AuInSb2 (space group #156), gallium replacing gold (Ga_{Au}), 1 out of 9 by SevenNet-0 (machine-learned potential) -> energy of substitution -0.43 eV
Li4NH (space group I41/a), (110) surface, 8.5 Å film by PBEsol -> calculated energy gap 1.90 eV
AlTiN2 (space group #156) by PET-OMat-S (machine-learned potential) -> elastic stiffness constant C44 77.45 GPa, Hill-averaged Poisson ratio 0.282, polycrystalline longitudinal elastic wave velocity v_l 9.306 km/s, transverse sound velocity v_t of the polycrystalline aggregate 5.131 km/s, Debye temperature from elastic wave velocities 753.5 K
orthorhombic indium monosulfide(001) slab, 3.9 Å thin film by PBEsol -> surface energy γ 0.19 J m-2
wurtzite magnesium telluride(10-10) slab, 16.0 Å thin film by PBE -> ionization energy 5.81 eV
zirconium(IV) sulfide (ZrS2) (space group #194), freestanding sheet, 1-layer slab by PET-OMat-S (machine-learned potential) (remark: doubtful: it includes the strain energy of another functional's geometry) -> ΔE_f -1.38 eV per atom
příbramite (CuSbSe2) (space group Pnma), (010) surface, 8.1 Å film by PBE -> surface energy γ 0.17 J m-2
ordered Al0.125Ga0.875N (space group #216) by PBEsol+D3(BJ) (remark: doubtful: it includes the strain energy of another functional's geometry) -> ΔE_f -0.70 eV per atom
β-silicon nitride(0001) slab (space group #176), 7.3 Å thin film by PBE+D3(BJ) (remark: doubtful: it includes the strain energy of another functional's geometry) -> surface energy γ 3.07 J m-2; vs experiment: Si3N4 (phase not stated): mean surface energy = 1.8 J/m² (clean powder)
ordered Sc0.6In0.4N(110) slab (space group #139), 9.1 Å thin film by SevenNet-l3i5 (machine-learned potential) -> surface energy γ 0.85 J m-2
rock-salt europium(II) oxide by SevenNet-l3i5 (machine-learned potential) -> ΔE_f -2.79 eV per atom; vs experiment: formation enthalpy = -592 kJ/mol (298 K)
BiSc3O4Se2 (space group #38) by PBE -> calculated density 5.798 g/cm³, mean nearest-neighbour distance 2.309 Å, unit-cell parameter a 5.256 Å, unit-cell parameter b 5.252 Å, cell length c 11.74 Å, mean bond length at the Bi site for 4-fold coordination 2.346 Å